Computed values

## LaAu<sub>2</sub>Bi (#194)
DFT-r2SCAN results
imaginary part of the interband dielectric function averaged over 800–2500 nm: 38.4
mean absorption cross section per unit volume of a small sphere in water at wavelengths from 700 to 1350 nm: 5.7 μm² per μm³
mean absorption cross section per unit volume of a small sphere in water at wavelengths from 400 to 700 nm: 14.5 μm² per μm³

## Nb4SnC2 (Cmcm)
DFT-r2SCAN results
imaginary part of the interband dielectric function averaged over 800–2500 nm: 44.9
mean absorption cross section per unit volume of a small sphere in water at wavelengths from 700 to 1350 nm: 4.5 μm² per μm³
mean absorption cross section per unit volume of a small sphere in water at wavelengths from 400 to 700 nm: 13.8 μm² per μm³

## Fe<sub>7</sub>Co<sub>2</sub> (#164)
DFT-r2SCAN results
imaginary part of the interband dielectric function averaged over 800–2500 nm: 27.2
mean absorption cross section per unit volume of a small sphere in water at wavelengths from 700 to 1350 nm: 5.4 μm² per μm³
mean absorption cross section per unit volume of a small sphere in water at wavelengths from 400 to 700 nm: 14.5 μm² per μm³

## Ag<sub>3</sub>O (#162)
DFT-r2SCAN results
imaginary part of the interband dielectric function averaged over 800–2500 nm: 8.6
mean absorption cross section per unit volume of a small sphere in water at wavelengths from 700 to 1350 nm: 4.5 μm² per μm³
mean absorption cross section per unit volume of a small sphere in water at wavelengths from 400 to 700 nm: 14.8 μm² per μm³

## V-phase Ti<sub>4</sub>Ni<sub>4</sub>Si<sub>7</sub>
DFT-r2SCAN results
imaginary part of the interband dielectric function averaged over 800–2500 nm: 35.5
mean absorption cross section per unit volume of a small sphere in water at wavelengths from 700 to 1350 nm: 5.2 μm² per μm³
mean absorption cross section per unit volume of a small sphere in water at wavelengths from 400 to 700 nm: 14.8 μm² per μm³

## NiAs-type TiSb
DFT-r2SCAN results
imaginary part of the interband dielectric function averaged over 800–2500 nm: 22.9
mean absorption cross section per unit volume of a small sphere in water at wavelengths from 700 to 1350 nm: 5.61 μm² per μm³
mean absorption cross section per unit volume of a small sphere in water at wavelengths from 400 to 700 nm: 12.8 μm² per μm³

## Ca3Ni4As4 (Immm)
DFT-r2SCAN results
imaginary part of the interband dielectric function averaged over 800–2500 nm: 20.4
mean absorption cross section per unit volume of a small sphere in water at wavelengths from 700 to 1350 nm: 8.1 μm² per μm³
mean absorption cross section per unit volume of a small sphere in water at wavelengths from 400 to 700 nm: 25.4 μm² per μm³

## Pd<sub>13</sub>B<sub>2</sub> (#2)
DFT-r2SCAN results
imaginary part of the interband dielectric function averaged over 800–2500 nm: 41.5
mean absorption cross section per unit volume of a small sphere in water at wavelengths from 700 to 1350 nm: 4.5 μm² per μm³
mean absorption cross section per unit volume of a small sphere in water at wavelengths from 400 to 700 nm: 19.3 μm² per μm³

## BiIn<sub>2</sub>Te<sub>3</sub> (#164)
r²SCAN+rVV10 results
imaginary part of the interband dielectric function averaged over 800–2500 nm: 33.0
mean absorption cross section per unit volume of a small sphere in water at wavelengths from 700 to 1350 nm: 3.4 μm² per μm³
mean absorption cross section per unit volume of a small sphere in water at wavelengths from 400 to 700 nm: 11.0 μm² per μm³

## Hf<sub>2</sub>Zr<sub>3</sub>N<sub>4</sub> (#164)
DFT-r2SCAN results
imaginary part of the interband dielectric function averaged over 800–2500 nm: 46.1
mean absorption cross section per unit volume of a small sphere in water at wavelengths from 700 to 1350 nm: 5.0 μm² per μm³
mean absorption cross section per unit volume of a small sphere in water at wavelengths from 400 to 700 nm: 32.0 μm² per μm³

## ScIr<sub>3</sub>B<sub>2</sub> (#189)
DFT-r2SCAN results
imaginary part of the interband dielectric function averaged over 800–2500 nm: 15.7
mean absorption cross section per unit volume of a small sphere in water at wavelengths from 700 to 1350 nm: 3.5 μm² per μm³
mean absorption cross section per unit volume of a small sphere in water at wavelengths from 400 to 700 nm: 10.4 μm² per μm³

## Sr<sub>7</sub>Bi<sub>3</sub>O<sub>2</sub> (#139)
DFT-r2SCAN results
imaginary part of the interband dielectric function averaged over 800–2500 nm: 6.7
mean absorption cross section per unit volume of a small sphere in water at wavelengths from 700 to 1350 nm: 9.28 μm² per μm³
mean absorption cross section per unit volume of a small sphere in water at wavelengths from 400 to 700 nm: 5.2 μm² per μm³

## LaPd<sub>5</sub> (#191)
DFT-r2SCAN results
imaginary part of the interband dielectric function averaged over 800–2500 nm: 30.7
mean absorption cross section per unit volume of a small sphere in water at wavelengths from 700 to 1350 nm: 4.7 μm² per μm³
mean absorption cross section per unit volume of a small sphere in water at wavelengths from 400 to 700 nm: 15.0 μm² per μm³

## Ni<sub>5</sub>InAs (#123)
DFT-r2SCAN results
imaginary part of the interband dielectric function averaged over 800–2500 nm: 62.2
mean absorption cross section per unit volume of a small sphere in water at wavelengths from 700 to 1350 nm: 3.7 μm² per μm³
mean absorption cross section per unit volume of a small sphere in water at wavelengths from 400 to 700 nm: 20.2 μm² per μm³

## NbReSi (#46)
DFT-r2SCAN results
imaginary part of the interband dielectric function averaged over 800–2500 nm: 33.3
mean absorption cross section per unit volume of a small sphere in water at wavelengths from 700 to 1350 nm: 3.13 μm² per μm³
mean absorption cross section per unit volume of a small sphere in water at wavelengths from 400 to 700 nm: 8.0 μm² per μm³

## NbO (#221)
DFT-r2SCAN results
imaginary part of the interband dielectric function averaged over 800–2500 nm: 19.5
mean absorption cross section per unit volume of a small sphere in water at wavelengths from 700 to 1350 nm: 6.8 μm² per μm³
mean absorption cross section per unit volume of a small sphere in water at wavelengths from 400 to 700 nm: 18.4 μm² per μm³

## Sc<sub>4</sub>Mg<sub>3</sub>Co (#123)
DFT-r2SCAN results
imaginary part of the interband dielectric function averaged over 800–2500 nm: 32.3
mean absorption cross section per unit volume of a small sphere in water at wavelengths from 700 to 1350 nm: 6.7 μm² per μm³
mean absorption cross section per unit volume of a small sphere in water at wavelengths from 400 to 700 nm: 21.8 μm² per μm³

## Dy3Cd8 (R-3m)
r²SCAN+rVV10 results
imaginary part of the interband dielectric function averaged over 800–2500 nm: 40.7
mean absorption cross section per unit volume of a small sphere in water at wavelengths from 700 to 1350 nm: 4.7 μm² per μm³
mean absorption cross section per unit volume of a small sphere in water at wavelengths from 400 to 700 nm: 14.2 μm² per μm³

## TiW<sub>3</sub> (#71)
DFT-r2SCAN results
imaginary part of the interband dielectric function averaged over 800–2500 nm: 44.7
mean absorption cross section per unit volume of a small sphere in water at wavelengths from 700 to 1350 nm: 3.8 μm² per μm³
mean absorption cross section per unit volume of a small sphere in water at wavelengths from 400 to 700 nm: 11.4 μm² per μm³

## Pr<sub>3</sub>Pt<sub>3</sub>Sb<sub>4</sub> (#220)
DFT-r2SCAN results
imaginary part of the interband dielectric function averaged over 800–2500 nm: 23.5
mean absorption cross section per unit volume of a small sphere in water at wavelengths from 700 to 1350 nm: 9.0 μm² per μm³
mean absorption cross section per unit volume of a small sphere in water at wavelengths from 400 to 700 nm: 9.6 μm² per μm³

## Tb2Co3Ge5 (Ibam)
DFT-r2SCAN results
imaginary part of the interband dielectric function averaged over 800–2500 nm: 28.1
mean absorption cross section per unit volume of a small sphere in water at wavelengths from 700 to 1350 nm: 6.1 μm² per μm³
mean absorption cross section per unit volume of a small sphere in water at wavelengths from 400 to 700 nm: 11.7 μm² per μm³

## MgCu<sub>2</sub> (#194)
DFT-r2SCAN results
imaginary part of the interband dielectric function averaged over 800–2500 nm: 40.7
mean absorption cross section per unit volume of a small sphere in water at wavelengths from 700 to 1350 nm: 1.3 μm² per μm³
mean absorption cross section per unit volume of a small sphere in water at wavelengths from 400 to 700 nm: 21.3 μm² per μm³

## Ba2ZnIn7 (P-4m2)
r²SCAN+rVV10 results
imaginary part of the interband dielectric function averaged over 800–2500 nm: 25.1
mean absorption cross section per unit volume of a small sphere in water at wavelengths from 700 to 1350 nm: 5.2 μm² per μm³
mean absorption cross section per unit volume of a small sphere in water at wavelengths from 400 to 700 nm: 12.2 μm² per μm³

## Lu<sub>6</sub>FeBi<sub>2</sub> (#189)
r²SCAN+rVV10 results
imaginary part of the interband dielectric function averaged over 800–2500 nm: 27.0
mean absorption cross section per unit volume of a small sphere in water at wavelengths from 700 to 1350 nm: 6.2 μm² per μm³
mean absorption cross section per unit volume of a small sphere in water at wavelengths from 400 to 700 nm: 14.2 μm² per μm³

## Pr<sub>3</sub>Pd<sub>7</sub>As<sub>4</sub> (#12)
DFT-r2SCAN results
imaginary part of the interband dielectric function averaged over 800–2500 nm: 25.7
mean absorption cross section per unit volume of a small sphere in water at wavelengths from 700 to 1350 nm: 6.6 μm² per μm³
mean absorption cross section per unit volume of a small sphere in water at wavelengths from 400 to 700 nm: 13.9 μm² per μm³

## Zr<sub>3</sub>GeO (#63)
DFT-r2SCAN results
imaginary part of the interband dielectric function averaged over 800–2500 nm: 35.5
mean absorption cross section per unit volume of a small sphere in water at wavelengths from 700 to 1350 nm: 5.6 μm² per μm³
mean absorption cross section per unit volume of a small sphere in water at wavelengths from 400 to 700 nm: 15.9 μm² per μm³

## V<sub>2</sub>AlB<sub>6</sub> (#191)
DFT-r2SCAN results
imaginary part of the interband dielectric function averaged over 800–2500 nm: 33.0
mean absorption cross section per unit volume of a small sphere in water at wavelengths from 700 to 1350 nm: 4.0 μm² per μm³
mean absorption cross section per unit volume of a small sphere in water at wavelengths from 400 to 700 nm: 14.9 μm² per μm³

## Ni<sub>3</sub>Pt<sub>2</sub>B<sub>2</sub> (#15)
DFT-r2SCAN results
imaginary part of the interband dielectric function averaged over 800–2500 nm: 56.1
mean absorption cross section per unit volume of a small sphere in water at wavelengths from 700 to 1350 nm: 4.3 μm² per μm³
mean absorption cross section per unit volume of a small sphere in water at wavelengths from 400 to 700 nm: 17.5 μm² per μm³

## Co<sub>5</sub>Al<sub>4</sub>Si (#123)
DFT-r2SCAN results
imaginary part of the interband dielectric function averaged over 800–2500 nm: 20.7
mean absorption cross section per unit volume of a small sphere in water at wavelengths from 700 to 1350 nm: 8.7 μm² per μm³
mean absorption cross section per unit volume of a small sphere in water at wavelengths from 400 to 700 nm: 18.1 μm² per μm³

## Er5Ge3C (P63/mcm)
DFT-r2SCAN results
imaginary part of the interband dielectric function averaged over 800–2500 nm: 21.4
mean absorption cross section per unit volume of a small sphere in water at wavelengths from 700 to 1350 nm: 6.2 μm² per μm³
mean absorption cross section per unit volume of a small sphere in water at wavelengths from 400 to 700 nm: 14.8 μm² per μm³

## InGaBi2 (P-4m2)
r²SCAN+rVV10 results
imaginary part of the interband dielectric function averaged over 800–2500 nm: 43.1
mean absorption cross section per unit volume of a small sphere in water at wavelengths from 700 to 1350 nm: 2.76 μm² per μm³
mean absorption cross section per unit volume of a small sphere in water at wavelengths from 400 to 700 nm: 10.8 μm² per μm³

## Mn<sub>2</sub>Pt<sub>5</sub>Zn (#55)
DFT-r2SCAN results
imaginary part of the interband dielectric function averaged over 800–2500 nm: 42.5
mean absorption cross section per unit volume of a small sphere in water at wavelengths from 700 to 1350 nm: 4.4 μm² per μm³
mean absorption cross section per unit volume of a small sphere in water at wavelengths from 400 to 700 nm: 11.3 μm² per μm³